DFT results

Formula & Symmetry & Case & Method & Remark & Anisotropic ¹⁰⁷Ag hyperfine constant b (A$_{∥}$ = a + 2b) [MHz] \\
\hline
3C-SiC & F$\bar{4}$3m, no. 216 & $\mathrm{Ag_{Si}}$, 3C polytype, charge -1, spin 1, about C3v symmetry, nucleus: Ag with 4 C at 2.12 to 2.15 Å, part of the defect, 2.15 Å from the atom with the most spin & hybrid DFT (HSE06) & transition-metal guests' couplings missed their lab check; the orbital term is left out, and may be large & 10.9 \\